Lu3Ir3Ga8 (Immm) / r²SCAN / shear modulus: 56 GPa / Young's modulus: 143 GPa
ZrNi2ZnAl4 (I4/mmm) / r²SCAN / shear modulus: 87 GPa / Young's modulus: 214 GPa
ScCdSn (I4/mmm) / r2SCAN+rVV10 / shear modulus: 34 GPa / Young's modulus: 90 GPa
Bi3Se2S2 (C2/m) / r2SCAN+rVV10 / shear modulus: 8 GPa / Young's modulus: 22 GPa
Ca5Bi3O (I4/mcm) / r2SCAN+rVV10 / shear modulus: 21 GPa / Young's modulus: 53 GPa
Zr7MoN8 (Fm-3m) / r2SCAN+rVV10 / shear modulus: 164 GPa / Young's modulus: 409 GPa
InTi7N8 (Fm-3m) / r²SCAN / shear modulus: 168 GPa / Young's modulus: 419 GPa
Ba2UO5 (C2/c) / r²SCAN / shear modulus: 36 GPa / Young's modulus: 95 GPa
TiTa6W5 (Immm) / r²SCAN / shear modulus: 84 GPa / Young's modulus: 225 GPa
Cd3BeS4 (I-42m) / r²SCAN / shear modulus: 25 GPa / Young's modulus: 66 GPa
HfZrAs (Pnma) / r²SCAN / shear modulus: 65 GPa / Young's modulus: 168 GPa
LaPt2Si2 (P4/nmm) / r²SCAN / shear modulus: 57 GPa / Young's modulus: 151 GPa